Simulation summary

According to r2SCAN meta-GGA, Rb2NdPuO6 (Fm-3m) has an electron effective mass m* of 11.00 m₀.

At the r2SCAN meta-GGA level, YRhO₃ (Cmcm) shows an electron effective mass m* of 1.60 m₀.

At the r2SCAN+rVV10 level, SrSb2F10 (Cc) shows an electron effective mass m* of 1.80 m₀.

At the r2SCAN meta-GGA level, NaTlTiO₃ (C2/c) shows an electron effective mass m* of 0.66 m₀.

At the r2SCAN+rVV10 level, CrSbTe₃ (Pnma) shows an electron effective mass m* of 1.30 m₀.

According to r2SCAN+U+rVV10, HgFe₂Cl₈ (C2/m) has an electron effective mass m* of 32.00 m₀.

At the r2SCAN+rVV10 level, LiBe₂AlTe₄ (I4̄2m) shows an electron effective mass m* of 0.51 m₀.

According to r2SCAN meta-GGA, Sr₂P₇Br (P2₁3) has an electron effective mass m* of 3.80 m₀.

At the r2SCAN meta-GGA level, Li5SbO4 (P21/m) shows an electron effective mass m* of 1.10 m₀.

At the r2SCAN+rVV10 level, C8H2N10O9 (Fdd2) shows an electron effective mass m* of 5.80 m₀.

At the r2SCAN+rVV10 level, LiAg₃Br₄ (I4̄2m) shows an electron effective mass m* of 0.31 m₀.

According to r2SCAN meta-GGA, Cs2Pd(SO4)2 (P-1) has an electron effective mass m* of 9.40 m₀.

At the r2SCAN+U+rVV10 level, NaLi₂VBr₆ (R3) shows an electron effective mass m* of 5.20 m₀.

According to r2SCAN meta-GGA, FrAlO₂ (Fd3̄m) has an electron effective mass m* of 0.29 m₀.

At the r2SCAN meta-GGA level, NaPrO2 (I41/amd) shows an electron effective mass m* of 0.42 m₀.

According to r2SCAN meta-GGA, copper metagermanate (CuGeO₃) (Pbam) has an electron effective mass m* of 19.00 m₀.

According to r2SCAN+rVV10, FrPbAs (R3m) has an electron effective mass m* of 0.56 m₀.

At the r2SCAN meta-GGA level, Ba₃Ga₂N₄ (C2/c) shows an electron effective mass m* of 1.00 m₀.

At the r2SCAN+rVV10 level, CsC₃N₃Se₃ (C2/c) shows an electron effective mass m* of 0.67 m₀.

At the r2SCAN meta-GGA level, Li₂LaNpO₂Se₂ (P4mm) shows an electron effective mass m* of 0.55 m₀.

According to r2SCAN meta-GGA, Cs₂Sr₂PuO₆ (C2/m) has an electron effective mass m* of 16.00 m₀.

At the r2SCAN+rVV10 level, BaAgP (Cmcm) shows an electron effective mass m* of 0.18 m₀.

According to r2SCAN meta-GGA, Ba₂Gd(BO₃)₂Cl (P2₁/m) has an electron effective mass m* of 1.80 m₀.

According to r2SCAN meta-GGA, Ca₃SF₃ (R3̄) has an electron effective mass m* of 1.90 m₀.